Calculated properties

According to RPBE ΔSCF on r2SCAN+rVV10 geometries, a surface Co atom (bonded to 9 Co, and to N of the adsorbate; 0.1 Å above the adsorbate-free surface's top heavy atom; one of 3 alike) beside the adsorbed product of the step NMe2* → NMe* + CH3* (earlier: NMe2 is adsorbed alone) on clean Co(0001) surface (θ = 1.19 nm⁻²) (remark: its lab check passed, but had no case like this; the product may have lower forms; about the mean of a spin-split line) has a Co 2p3/2 relative binding energy (substrate line set to zero) of -0.04 eV.